DFT results

- GaSiTe (space group R-3m): r2SCAN + spin-orbit coupling energy separation of the spin-split valence bands 0.00 meV, valence-band spin-splitting coefficient α 0.00 eV Å, energy separation of the spin-split conduction bands 0.00 meV, conduction-band spin-splitting constant α 0.00 eV Å
- BaAuIn4 (space group Cmcm): DFT-r2SCAN ε_2^inter(0.5 eV) 95, ε_2^inter(0.75 eV) 68, ε_2^inter(1 eV) 51, ε_2^inter(1.25 eV) 45, ε_2^inter(1.5 eV) 34, ε_2^inter(2 eV) 19
- La5Co2B6 (space group R-3m): DFT-r2SCAN formation energy per atom -0.40 eV per atom
- BaMgZn2 (space group Pnma): DFT-r2SCAN barium electric field gradient (V_zz) 4.21 ×10²¹ V/m², Ba-site field-gradient asymmetry parameter 0.89, size of the Ba NMR quadrupolar coupling C_Q 24.0 MHz, frequency of the uppermost Ba NQR line 13.5 MHz, magnesium electric field gradient (V_zz) 1.23 ×10²¹ V/m², Mg-site field-gradient asymmetry parameter 0.49